DFT results

We ran r2SCAN+rVV10 on a molybdenum-on-tantalum substitution in TaCo7 (Fm-3m) (sublattice concentration 1/4) (remark: doubtful) and found that its density of states within about 0.4 eV of the Fermi energy is 0.818 states/eV per atom, its spin polarisation near the Fermi level is -61.90 %, its M_tot per cell is 37.63 μ_B and its highest spin magnetic moment among all atomic sites is 2.098 μ_B. When Mg8YZn4 (C2/m) is calculated with DFT-PBEsol, the density of states within about 0.4 eV of the Fermi energy is 0.347 states/eV per atom. We ran DFT-r2SCAN on Ge4C (P-1) and found that its density of states within about 0.4 eV of the Fermi energy is 0.055 states/eV per atom. When a neutral silicon-site vacancy in La2Zn4Al3Si (P-4m2) (simulation box of 40 atoms) is calculated with r2SCAN+D3(BJ), the density of states within about 0.4 eV of the Fermi energy is 0.295 states/eV per atom. We ran DFT-r2SCAN on Y5C (R-3m) and found that its density of states within about 0.4 eV of the Fermi energy is 1.149 states/eV per atom. We ran MS-B86bl on a neutral Pd-on-Mg antisite in Mg2ScPd3 (P4/mmm) (24-atom cell) and found that its density of states within about 0.4 eV of the Fermi energy is 0.427 states/eV per atom. We ran DFT-HSE06 on a zirconium-on-aluminum substitution in gamma-TiAl (sublattice concentration 1/16) and found that its density of states within about 0.4 eV of the Fermi energy is 0.631 states/eV per atom. When a neutral Ga-on-Ta antisite (3-fold site) in Ta5GaB2 (Fmmm) (32-atom cell) is calculated with DFT-HSE06, the density of states within about 0.4 eV of the Fermi energy is 0.352 states/eV per atom.